First-principles data

crystal, symmetry, system, theory, remark, result
Y3Ir2NiAl3, P-62m, -, r2SCAN, -, density of electronic states g(E) within roughly 0.2 eV on either side of the Fermi level 0.558 states/eV per atom
Fe2Pt4Pd3, C2/m, -, EV93, -, density of electronic states g(E) within roughly 0.2 eV on either side of the Fermi level 0.849 states/eV per atom; DOS spin polarization near EF -31.79 %; largest local magnetic moment (spin contribution) 3.245 Bohr magnetons
Ti2NbRh3 (110), P4/mmm, film 4.1 angstroms in thickness, r2SCAN+SOC, -, density of electronic states g(E) within roughly 0.2 eV on either side of the Fermi level 1.071 states/eV per atom
Ca2GaGeAs, P21/m, -, PBEsol, -, density of electronic states g(E) within roughly 0.2 eV on either side of the Fermi level 0.150 states/eV per atom; VRH shear modulus G 20.24 GPa; E_VRH 50.67 GPa; Poisson's ratio (Voigt–Reuss–Hill average) 0.252; polycrystalline P-wave velocity 3.919 km s⁻¹; polycrystalline transverse sound velocity 2.257 km s⁻¹
Ta2Ru, I4/mmm, -, HSE06, -, density of electronic states g(E) within roughly 0.2 eV on either side of the Fermi level 0.611 states/eV per atom; mean Fermi speed 4.779 10⁵ m/s
MoRh3Zn2, P4/mmm, -, optB88-vdW, -, density of electronic states g(E) within roughly 0.2 eV on either side of the Fermi level 0.632 states/eV per atom
TaW3Mo4 (100), Immm, film 7.9 angstroms in thickness, HISS, -, density of electronic states g(E) within roughly 0.2 eV on either side of the Fermi level 0.639 states/eV per atom
Hf4MoGe3, I4/mcm, "(101) surface, 9.3 Å film", r2SCAN, -, density of electronic states g(E) within roughly 0.2 eV on either side of the Fermi level 0.610 states/eV per atom
Hf2PSe2, R-3m, "two-dimensional crystal, 2 ML", OFR2, -, density of electronic states g(E) within roughly 0.2 eV on either side of the Fermi level 0.313 states/eV per atom
MgZr2As2, P4/mbm, "(101) surface, 12.8 Å film", LDA, -, density of electronic states g(E) within roughly 0.2 eV on either side of the Fermi level 0.583 states/eV per atom
Fe4Ni, -, "thin (10-11)-oriented layer, approximately 8 Å thick, {733} in cubic notation", GAM, -, density of electronic states g(E) within roughly 0.2 eV on either side of the Fermi level 1.005 states/eV per atom; DOS spin polarization near EF -70.79 %; largest local magnetic moment (spin contribution) 2.988 Bohr magnetons
NbV6Mo2, C2/m, "(100) surface, 9.1 Å film", HISS, -, density of electronic states g(E) within roughly 0.2 eV on either side of the Fermi level 0.730 states/eV per atom
FeSi, Pm-3m, "(110) surface, 9.7 Å film", HISS, -, density of electronic states g(E) within roughly 0.2 eV on either side of the Fermi level 0.177 states/eV per atom
orthorhombic SrCuO2, -, -, BEEF-vdW, -, density of electronic states g(E) within roughly 0.2 eV on either side of the Fermi level 0.175 states/eV per atom
BaAg2In2 (100), P4/nmm, film 9.5 angstroms in thickness, HSE06, -, density of electronic states g(E) within roughly 0.2 eV on either side of the Fermi level 0.625 states/eV per atom
Cu3Si, Pm-3m, "(111) surface, 10.4 Å film", WC, doubtful, density of electronic states g(E) within roughly 0.2 eV on either side of the Fermi level 0.358 states/eV per atom